compound & symmetry & case & method & remark & result & measured \\
\hline
2H-TaS2 & - & - & HISS+SOC & - & density of states within about 0.4 eV of the Fermi energy 0.464 states/eV per atom & - \\
Sn4S5SeTe2 & Pm, No. 6 & P replacing S (site 3 of 5), 1 out of 10 & r²SCAN+D3(BJ) & - & a-axis length 6.511 angstrom; lattice constant b 3.762 angstrom; unit-cell parameter c 12.57 angstrom; average bond length at the dopant site (3 nearest neighbors) 2.564 angstrom; change in average atomic volume 0.016 % & - \\
AgCu2PSe4 & I-42m & (100) surface, 14.3 Å film & HSE06 & - & calculated energy band gap 1.77 eV & - \\
GeSiO4 & Pc, No. 7 & neutral missing O atom (site 4 of 4), supercell of 24 atoms & r²SCAN & - & mean outward relaxation of the nearest neighbours around the defect -0.267 angstrom; largest displacement of a host atom 0.517 angstrom & - \\
Ga8P3As3Sb2 & Amm2 & Sn substituting for Ga (next to 4 As), 1 in 16 & r²SCAN & - & a-axis length 4.074 angstrom; lattice constant b 8.145 angstrom; unit-cell parameter c 22.91 angstrom; average bond length at the dopant site (4 nearest neighbors) 2.660 angstrom; change in average atomic volume 2.582 % & - \\
Sr2AgAl & P2_1/m, No. 11 & - & PET-OMAD-S (machine-learned potential) & - & volume per atom 31.6 Å³ per atom & - \\
Y4RuNi3 & P4/mmm, No. 123 & neutral Ru antisite on the Ni site (site 1 of 2), supercell of 32 atoms & r²SCAN & - & mean outward relaxation of the nearest neighbours around the defect 0.005 angstrom; largest displacement of a host atom 0.040 angstrom & - \\
GeGaSbSe & P3m1, No. 156 & ultrathin sheet, 2 monolayers & LDA & - & cleavage energy E_cl 0.22 J m-2 & - \\
B2 RhIn & - & Bi replacing Rh, 1 out of 16 & TM & - & density of states within about 0.4 eV of the Fermi energy 0.520 states/eV per atom & - \\
Pt2AuTe3(0001) surface & P-3m1, No. 164 & 15.3 Å thick layer & r²SCAN & - & calculated energy band gap 0.00 eV & - \\
Zr3Pt3Al2Ga & Amm2, No. 38 & - & PBEsol & - & ΔH_f -1.04 eV atom⁻¹ & - \\
Y3IrAu2In3 & P-62m & - & vdW-DF-C09 & - & density of states within about 0.2 eV of the Fermi energy 0.699 states/eV per atom & - \\
HfGeO4 & I41/a & Au substituting for Ge, 1 in 4 & r²SCAN & - & energy of substitution 7.47 eV & - \\
InGa5As3Sb3 & P1, No. 1 & Hg replacing Ga (site 4 of 5), 1 out of 20 & r²SCAN+SOC & - & calculated gap between the highest occupied and lowest unoccupied levels 0.000 eV & - \\
Ca2SnO4 & Pbam, No. 55 & Y replacing Sn, 1 out of 4 & DD-RSH-CAM & - & calculated largest gap near E_F 3.291 eV; total spin moment m_s of the cell 1 μ_B; maximum local spin moment 0.495 μ_B & undoped Ca2SnO4 (Pbam): band gap 5.05 eV \\
Au2Ag3(0 1 0) surface & Fdd2, No. 43 & 10.5 Å thick layer & MS-PBEl & doubtful: a label or description may not fit the structure that was computed & vacuum work function 4.21 eV & - \\